1. Im-3m Li(110) on Pmn21 TaIrTe4(001): r2SCAN+rVV10 work of separation 1.08 J/m², shortest distance across 2.55 Å, contact potential -1.26 eV
2. P-62m Yb3Si5(10-10) on P63/mmc C(0001): r2SCAN+rVV10 work of separation 0.542 J/m², shortest distance across 2.80 Å, contact potential -0.873 eV
3. SnF₃(100) covered by SrTiO₃(100): r2SCAN+rVV10 work of separation 1.22 J/m², shortest distance across 1.98 Å, interface dipole -3.24 eV
4. LiF(100) covered by TiSi₂(010) (Cmcm): r2SCAN+rVV10 (remark: this method failed a lab check: work of separation) work of separation 0.449 J/m²
5. P63/mmc CuAlO2(10-10) on I-4 Hg2GeSe4(001): r2SCAN+rVV10 work of separation 0.401 J/m², shortest distance across 2.79 Å, interface dipole -0.395 eV
6. DyNiSb(110) covered by InGaP₂(112) [zincblende (110)]: r2SCAN+rVV10 work of separation 1.51 J/m², shortest distance across 2.22 Å, interface dipole 1.09 eV
7. LiF(001)/Nb(110) interface: r2SCAN+rVV10 (remark: this method failed a lab check: a work of adhesion's change between two substrates) work of separation 0.350 J/m², work of adhesion (at most twice the metal's surface energy) 0.350 J/m², contact angle 149 degrees
8. SrGa₄(101) covered by TaAs(101): r2SCAN+rVV10 work of separation 2.17 J/m², shortest distance across 2.40 Å, contact potential 0.552 eV